First-principles data

Calculations on NH adsorbate on RuAl(100), Al-terminated with rev-vdW-DF2 yield a minimum adsorbate–surface N–Al distance of 1.88 Å and a d_N–H of the adsorbed species of 1.03 Å.
With rev-vdW-DF2, we obtain for SiN adsorbed on Al-terminated γ-TiAl(110) a minimum adsorbate–surface N–Al distance of 2.02 Å, a minimum adsorbate–surface N–Ti distance of 2.10 Å, a minimum adsorbate–surface Si–Al distance of 2.54 Å, a minimum adsorbate–surface Si–Ti distance of 2.66 Å and a d_N–Si of the adsorbed species of 1.90 Å.
Calculations on HN(CH3)2 adsorbed on Al-terminated θ-CuAl2(001) with rev-vdW-DF2 yield a minimum adsorbate–surface N–Al distance of 2.10 Å and a d_C–N of the adsorbed species of 1.48 Å.
With rev-vdW-DF2, we obtain for aniline adsorbed on bare NiAl(110) (coverage 1.08 per nm², intact) a shortest N-Al bond length between adsorbate and surface of 2.19 Å.